compound; space group; functional; bulk modulus [GPa]
Nb2Fe3Co; P63/mmc; DFT-r2SCAN; 159
Sr8Y3Cu8GaNb4O32; Imm2; r2SCAN+U; 138
orthorhombic InNbHf2; Cmcm, orthorhombic; DFT-r2SCAN; 122
tetragonal Hg6Cs2S7; P4_2nm, tetragonal; r2SCAN+rVV10; 38
tetragonal Bi2NiNb4; I4/mcm, tetragonal; DFT-r2SCAN; 114
Hf2TcPd; Fm-3m; DFT-r2SCAN; 182
tetragonal CdHgSe2; P-4m2, tetragonal; r2SCAN+rVV10; 54
orthorhombic Zn2MgO3; Cmc2_1, orthorhombic; DFT-r2SCAN; 141